[r2SCAN meta-GGA] wurtzite indium mononitride, Mn in an interstitial position: Bader charge of the Mn atom in charge state +3 = 1.26 e, Bader charge of the Mn atom in charge state +2 = 1.13 e
[r²SCAN+rVV10] H/Si(110) (H-capped everywhere but the reacting site), gain peak (mostly the Si-H stretch of SiH bonded to three Si) in the infrared difference spectrum (after less before, reacting groups only, field normal to the surface, 20 cm-1 line width) of the step SnCl4(g) → SnCl3* + Cl* (at two bonded surface atoms (bare Si and bare Si)), A_cell = 1.3 nm² (remark: the product may have lower forms): vibrational frequency in the harmonic approximation = 2186 cm-1
[PBEsol on HSE06 geometries] baddeleyite-type hafnium(IV) oxide, W-for-Hf substitution paired with a Sn-for-Hf substitution, charge -1, spin 1/2, about C1 symmetry, nucleus: O with 2 Hf at 2.01 to 2.10 Å and 1 Sn at 2.06 Å, 4.61 Å from the atom with the most spin (remark: this charge is never the stable one; may be spin-contaminated): isotropic ¹⁷O hyperfine constant A_iso = 31.3 MHz, A_dip(¹⁷O) (A∥ = A_iso + 2A_dip) = 5.16 MHz, ¹⁷O quadrupolar coupling constant CQ = -1.67 MHz, Voronoi spin population of the atom = -0.033 electrons
[ωB97M-V//ωB97X-D3(BJ)] the gas-phase abstraction Cu(dmap)2 + H → Cu(CH3N(CH3)CH2C(CH3)O)(dmap) + H2, dmap: 1-dimethylamino-2-propoxide (remark: spin-contaminated): Eckart tunneling correction factor for the highest transition state at 100 °C = 1.1, Eckart tunneling correction factor for the highest transition state at 200 °C = 1.1, Eckart tunneling correction factor for the highest transition state at 300 °C = 1, Eckart tunneling correction factor for the highest transition state at 400 °C = 1
[PBEsol ΔSCF on HSE06 geometries] Si4O5N2 on Si(001), Si atom (bonded to 1 O at 1.62 Å, 2 N at 1.70 to 1.78 Å and 1 Cl at 2.07 Å; bonded to the added Cl; 4.1 Å into the amorphous Si4O5N2 from the interface) at a Si dangling bond (backed by two N and one O) with added Cl (charge 0; 4.2 Å into the amorphous Si4O5N2 from the interface) in a stack (remark: atoms' shifts narrowly missed their lab check; one small model of the interface; the frozen core made Si's shifts 12% too large in test molecules): Si 2p core-level shift relative to the same atom in the defect-free structure = 0.81 eV, Si 2p initial-state shift referenced to the same atom without the defect = 0.89 eV, final-state contribution to the Si 2p core-level shift relative to the same atom without the defect = -0.08 eV
[DFT (PBEsol)] polar Pca2₁ HfO2 with cation-site fractions of 6.25% Sc and 3.12% Mo, fully relaxed, one Hf29Sc2MoO64 SQS, uniform switching through the tetragonal P4_2/nmc structure (remark: not checked against measurements): energy barrier to polarisation reversal, ΔEb = 64.1 meV per formula unit, relative energy of the reversed state (initial state = 0, dopants not redistributed) = -1.7 meV per formula unit, Psp (half the switching charge along c) = 54.2 μC/cm²
[ωB97M-V//ωB97X-D3(BJ)] Pt(CH3)2(CO)2 + N2O → PtO(CH3)2(CO)2 + N2 (O transfer, gas phase) (remark: this method missed its lab check on activation energies; a far lower saddle may exist): 298 K activation enthalpy for the singlet channel measured from the separated-reactant asymptote = 214.1 kJ/mol
[HSE06 hybrid DFT] baddeleyite (zirconium(IV) oxide), Ni-for-Zr substitution, charge +2, spin 1, about C1 symmetry, nucleus: Ni with 6 O at 1.84 to 2.00 Å, part of the defect, 1.92 Å from the atom with the most spin (remark: not checked against measurements; a lower, rearranged state exists): CQ(⁶¹Ni) = 13.6 MHz, ηQ = 0.80
[r²SCAN on HSE06 geometries] α-aluminum(III) oxide (R-3c), Mo-for-Al substitution, charge -1, spin 1, about C3 symmetry, nucleus: O with 4 Al at 1.85 to 1.98 Å, 3.8 Å from the atom with the most spin, mean of 3 alike: ¹⁷O quadrupolar coupling constant CQ = 2.26 MHz, Voronoi spin population of the atom = 0.001 electrons
[PBEsol ΔSCF on r²SCAN+rVV10 geometries] p(2×2) asymmetric-dimer reconstruction of clean Ge(100), C atom (bonded to 2 C and O) of intact adsorbed hexafluoroacetylacetone (enol), at a coverage of 0.78/nm² (remark: its lab check passed, but had no case like this; less sure, as electrons probably drifted into a level that the hole pulls down): BE(C 1s) relative to E_vac of the surface prior to adsorption (single-line experimental calibration) = 290.89 eV
[PBEsol on HSE06 geometries] cubic yttrium sesquioxide (Ia-3), N-for-O substitution paired with a N-for-O substitution, charge +3, spin 1/2, about C1 symmetry, nucleus: Y with 5 O at 2.13 to 2.29 Å and 1 N at 2.58 Å, 2.58 Å from the atom with the most spin: Voronoi spin population of the atom = 0.017 electrons
[r²SCAN on r²SCAN+rVV10 geometries] pristine GaN(10-10), surface Ga atom (bonded to 3 N, and to C of the adsorbate; level with the adsorbate-free surface's top heavy atom; one of 2 alike) beside intact adsorbed MgCp2, at a coverage of 1.01/nm² (remark: partly dissociated, with a bond stretched by over 18%): Ga Bader charge (ground state) = 1.54 e, final-state Bader charge of Ga, including the core-hole charge = 1.79 e, peak-to-peak variation of the initial-state gallium 2p3/2 shift among like atoms = 0.28 eV
[ωB97M-V/SMD//B3LYP-D4] the first intermediate in the aqueous cleavage of the Si-N bond of SiF3-NHBH2 (a cluster model of SiBN) by F⁻, 3 further explicit waters, etchant at 1 mol/L, associative path; at this point: adduct: WBI of the Si–N bond to the leaving group = 0.69, intrinsic atomic orbital partial charge on the central silicon atom = 2.01 e, net atomic charge of the leaving N from IAO population analysis = -0.97 e
[HSE06 on r²SCAN geometries] amorphous In-Ga-Zn oxide (In:Ga:Zn = 3:1:1), O atom (bonded to 2 In and 1 Ga; 2.73 Å from the defect) at an O vacancy with one H 2.7 Å away (charge -1; as H on metal; the missing O was bonded to 4 In; the metals nearest to the vacant site are In at 1.9 Å, In at 2.3 Å, In at 2.6 Å, In at 2.7 Å and In at 2.8 Å) (remark: such values missed their lab check; a learned potential made the glass; it may ionize in a larger cell; metals trap two of the electrons, and in HSE06 such forms are almost never as stable as charge +1): oxygen-17 quadrupolar coupling C_Q = 5.87 MHz
[RPBE] ZrN (zirconium(III) nitride) (Fm-3m), stretched along [111], otherwise unconstrained: Cauchy stress at 1% tensile strain = 2.99 GPa, Cauchy stress at 2.5% tensile strain = 7.46 GPa, Cauchy stress at 5% tensile strain = 14.8 GPa, Cauchy stress at 7.5% tensile strain = 22.1 GPa, Cauchy stress at 10% tensile strain = 29.3 GPa, Cauchy stress at 12.5% tensile strain = 36.1 GPa
[r²SCAN + harmonic transition-state theory] dangling bond on a silicon atom with two Si and one O nearest neighbors, in the vicinity of the HfSiO4/Si(001) interface, 0.7 Å into the Si from interface 1, the upper (001) face of Si against HfSiO4, total charge 0, reaction: Si• + HF → Si-F + H (remark: one path at one site in one model; the released atom ends up bonded, not free; only H's modes are counted, with one too many at the saddle; no tunnelling; not checked against measurements): KIE (kH/kD) of the forward reaction at 125 °C = 2.7, KIE (kH/kD) of the forward reaction at 400 °C = 1.6, ratio of reverse rate constants for H and D, kr(H)/kr(D), at 125 °C = 1.4, ratio of reverse rate constants for H and D, kr(H)/kr(D), at 400 °C = 1.2
[LC-ωPBE-D3(BJ)/SMD//B3LYP-D4] breaking of the Zr-O bond in a cluster model of ZrO2, Zr(OH)3-OZr(OH)3, on reaction with HF in the aqueous phase, pathway with the entering group first bound to the metal, at 1 M etchant with 6 more explicit waters (remark: this method missed its lab check; the vibrations don't confirm a saddle; includes the metal's uptake of water; the metal may hold too few waters; forms with a further bridge, which can be much lower, were left out): Gibbs free energy of the fourth transition state (Zr-O bond cleavage) relative to the separated reactants at 25 °C = -87.7 kJ/mol
[ωB97M-V/SMD//B3LYP-D4] attack of OH⁻, accompanied by N(CH3)4⁺, that cleaves the Ge–Si bond of GeH(OH)2-SiH3 (a molecular model of SiGe) in water, 1 M pre-complexed etchant, +3 explicit H2O, associative route (remark: this method missed its lab check): ΔG of the product complex vs. separated reactants (25 °C) = -27.6 kJ/mol
[BEEF-vdW on rev-vdW-DF2 geometries] (111) face of bare iridium, ordered monolayer of the sulfonic acid C12H26O3S (R-SO3H → RSO3* + ½ H2, R = dodecyl), 2-molecule cell, 4.49 molecules/nm² (remark: not checked against measurements; a thicker slab probably binds a little more strongly): energy of reaction per attached molecule starting from the unfunctionalised substrate and the gas (negative if downhill) = -1.27 eV
[HSE06 hybrid DFT] hexagonal La2O3 (P-3m1), Hf on La's site next to Y on La's site, charge 0, spin 1/2, about C1 symmetry, nucleus: Y with 5 O at 2.22 to 2.43 Å, part of the defect, 3.58 Å from the atom with the most spin: Voronoi spin population of the atom = 0.066 electrons, Ns↑ − Ns↓ in the atom's PAW sphere = 0.001 electrons, Np↑ − Np↓ in the atom's PAW sphere = 0.008 electrons, Nd↑ − Nd↓ in the atom's PAW sphere = 0.039 electrons, f-orbital spin population in the atom's PAW sphere = 0.003 electrons
[PBEsol ΔSCF on r²SCAN+rVV10 geometries] bare cubic TaN(100), distorted, surface Ta atom (bonded to 5 N, and to I of the adsorbate; 0.6 Å below the adsorbate-free surface's top heavy atom; one of 2 alike) beside intact adsorbed SiH2I2, coverage 0.65 per nm² (remark: its lab check passed, but had no case like this; the thin slab distorts; the surface is metastable, as it has a lower form; the slab is probably too thin, so it may be 0.4 eV off; at best metastable, as a reacted form is lower): Ta 4f7/2 binding energy shift relative to the substrate peak = -0.18 eV
[r2SCAN meta-GGA] interstitial H in a stack of monoclinic HfO2(010) between TiN(001) electrodes with 3.7 extra O per nm², in HfO2 (monoclinic), d = 5.6 Å from the outer electrode plane at interface 1, 9.4x10^13 cm^-2 (remark: one site in one model): Bader electron transfer from the defect to the electrode = 0.59, net atomic charge of H from Bader analysis = 0.62 e, distance from the H atom to its nearest bonded neighbour, O = 1.040 Å
[HISS] B4 zinc monoxide, C-for-O substitution, net spin moment: 3 μB for charge +1, 2 μB for charge 0 (remark: one charge is never the lowest (negative U); the carrier changes its orbital on the way; from an extrapolated curve; such barriers missed their lab check, and real ones can be far lower): classical thermal barrier for electron capture from the 1D configuration-coordinate model, starting charge state +1 = 0.07 eV
[r2SCAN meta-GGA] MgO (Fm-3m), B on Mg's site next to Ti on Mg's site, charge +3, Cs symmetry, local vibrational mode: the 4th highest of 4: fraction of the mode's kinetic energy localized on the defect's B atom = 0.59, fraction of the mode's kinetic energy on an O atom 1.41 Å from the defect's B (largest fraction among 3 such atoms) = 0.08, fraction of the mode's kinetic energy on an O atom 1.41 Å from the defect's B (2nd largest fraction among 3 such atoms) = 0.08, fraction of the mode's kinetic energy on an O atom 1.41 Å from the defect's B (3rd largest fraction among 3 such atoms) = 0.08, angle between ⟨111⟩ and the displacement of the defect B atom = 0 °
[harmonic transition-state theory on r²SCAN+rVV10//rev-vdW-DF2] the reaction Co(iPr-dad)2* → Co(CH3CH(CH3)NCHCNCH(CH3)CH3)(iPr-dad)* + H* on Co/Si-terminated CoSi(100) precovered with 20.5 Co per nm², 1.56 nm² cell, iPr-dad: 1,4-diisopropyl-1,4-diazabutadiene (remark: the same calculation in rev-vdW-DF2 missed its lab check on clean surfaces' barriers; the energy of spin polarization is rev-vdW-DF2's; the surface itself rearranges; DFT didn't follow the whole path; the slab's lower magnetic state isn't used; may be too fast, as any rise to the separated fragments isn't counted; may be off by tenths of an eV, from the treatment of spin): log10 of the forward rate coefficient in s⁻¹ at 200 °C = 9.0, log10 of the forward rate coefficient in s⁻¹ at 300 °C = 9.6, log10 of the forward rate coefficient in s⁻¹ at 400 °C = 10.1
[HSE06 hybrid DFT] Al2O3 on GaN(0001), N atom (bonded to 3 Ga at 1.92 Å; 2.2 Å from the defect's centre; 3.9 Å into the GaN from the interface at the Ga face (0001) of GaN) at a Ga vacancy (charge 0; spin moment 3 μB; 6.1 Å into the GaN from the interface at the Ga face (0001) of GaN) in a stack (remark: one small model of the interface; the glass has partly ordered): net charge on N from ground-state IAO population analysis = -0.61 e
[rev-vdW-DF2] AlH3(N(CH3)3) adsorbed on Al-terminated Al3Ta(110) precovered with 7.2 Cl per nm², lateral cell area: 1.4 nm² (remark: the surface itself rearranges; an adsorbed state may be short-lived; the layer has a lower arrangement that the search missed; may include a further rebuilding of the surface): shortest aluminum-aluminum bond from adsorbate to surface = 2.84 Å, nearest surface Ta distance from adsorbate Al = 3.20 Å, nearest surface Ta distance from adsorbate H = 1.91 Å, nearest surface Al distance from adsorbate H = 1.70 Å, length of the Al–N bond in the adsorbed state = 2.09 Å, length of the C–N bond in the adsorbed state = 1.49 Å
[harmonic transition-state theory on optB88-vdW//rev-vdW-DF2] O abstraction from HCOOH* forming CHOH* and O* on Mo(110) functionalized with 2.3 acac per nm², 1.75 nm² cell, acac: acetylacetonate (remark: the same calculation in rev-vdW-DF2 missed its lab check on clean surfaces' barriers; the layer has a lower arrangement that the search missed; any barrier to entering the layer is left out): decadic logarithm of the reactive sticking coefficient at 300 °C in the absence of blocking by the layer = 0.0
[r2SCAN meta-GGA] TiSi2 (Cmcm), Os on Si's site, the lowest of the inequivalent sites: q_Bader(Os) = -1.39 e, atomic magnetic moment of osmium = 0 Bohr magnetons, relaxation volume ΔV_rel = 3.8 Å^3, nearest Os–Si separation = 2.48 Å, nearest Os–Ti separation = 2.58 Å
[r2SCAN meta-GGA] a-In–Ga–Zn–O with cation ratio In:Ga:Zn = 1:1:2, Ga atom (bonded to 4 O; 3.01 Å from the defect) at an O vacancy holding two H (charge 0; as two H on metals; the missing O was bonded to 1 Ga and 2 Zn; nearest metals Ga at 1.9 Å, Zn at 1.9 Å, Zn at 2.1 Å, Zn at 3.1 Å and Ga at 3.3 Å) (remark: not checked against measurements; a learned potential made the glass; with the core hole its sign may differ): initial-state Ga 1s core-level binding energy shift relative to the Ga average in the defect-free film = -0.21 eV, initial-state Ga 1s core-level binding energy shift relative to the same atom in the defect-free structure = 0.00 eV
[PBEsol on r²SCAN geometries] RhAl (Pm-3m), La on Rh's site (remark: not checked against measurements; may not be converged with the cell's size): dissolution energy of La with elemental bulk La and Rh as reference states = 5.98 eV
[r²SCAN ΔSCF on r²SCAN+rVV10 geometries] clean (111) surface of palladium, C atom (in C5O5W; bonded to O and W; one of 2 alike) of reacted W(CO)6 (split into C5O5W (on Pd) and CO (on Pd)), at a coverage of 0.95/nm² (remark: its lab check passed, but had no case like this; other products may be lower): C 1s BE (vs. EF, one-point calibration to experiment) = 285.62 eV